DFT results

Mo3VS6Se2 in P3m1, neutral Mo vacancy (site 2 of 3), 36-atom cell, from the pure elements by HSE06+D3(BJ) (remark: doubtful: it includes the strain energy of another functional's geometry) => defect formation energy 6.9 eV
Al3GaS4F4 in P3m1 by HSE06+D3 => ρ 2.502 g/cm³, avg. NN distance r_NN 1.879 Å, a 7.247 Å, unit-cell edge length c 5.179 Å, mean nearest-neighbour (NN) separation for gallium 1.763 Å, mean nearest-neighbour (NN) separation for aluminum 1.651 Å
Co3Se4 in I41/amd, Sb substituting for Se, 1 in 16 by SCAN+rVV10 (remark: doubtful: it includes the strain energy of another functional's geometry) => energy of substitution 1.0 eV
Mg2Pd3AuZn10 in Cm by DFT-PBEsol => enthalpy of formation -0.3 eV atom⁻¹